r²SCAN gives chalcopyrite AgInS2 (I-42d) (temperature: 600, doping: 18) an electron conductivity effective mass at n = 10¹⁸ cm⁻³ and 600 K of 0.17 mₑ, a Nv*K* at 600 K and an electron density of 10¹⁸/cm³ of 0.80, a (S²σ)_max for electron doping along the highest-PF axis (CRTA, τ = 10 fs, T = 600 K) of 4.2 μW/(cm K²), a hole conductivity effective mass at p = 10¹⁸ cm⁻³ and 600 K of 1.18 mₑ, a complexity factor Nv*K* at 600 K for hole doping of 10¹⁸ cm⁻³ of 2.0 and a (S²σ)_max for hole doping along the highest-PF axis (CRTA, τ = 10 fs, T = 600 K) of 33.5 μW/(cm K²).